Calculated properties

Tl3KRb2F6 in No. 12; r²SCAN + SOC; spin splitting of the valence band 0.00 meV; linear-in-k valence-band spin-splitting parameter 0.00 eV Å; spin-splitting energy ΔE (CB) 0.00 meV; linear spin-splitting coefficient of the conduction band 0.00 eV Å
Bi<sub>3</sub>GaO<sub>6</sub> in Cmc2<sub>1</sub>, No. 36; r²SCAN + SOC; spin splitting of the valence band 4 meV; spin-splitting energy ΔE (CB) 380 meV
tungstenite (S<sub>2</sub>W) in P6<sub>3</sub>/mmc, No. 194; r²SCAN + SOC; spin splitting of the valence band 0.00 meV; linear-in-k valence-band spin-splitting parameter 0.00 eV Å; spin-splitting energy ΔE (CB) 0.00 meV; linear spin-splitting coefficient of the conduction band 0.00 eV Å
Cs<sub>3</sub>PaSe<sub>4</sub> in Cmmm, No. 65; r²SCAN + SOC; spin splitting of the valence band 0.00 meV; linear-in-k valence-band spin-splitting parameter 0.00 eV Å; spin-splitting energy ΔE (CB) 0.00 meV; linear spin-splitting coefficient of the conduction band 0.00 eV Å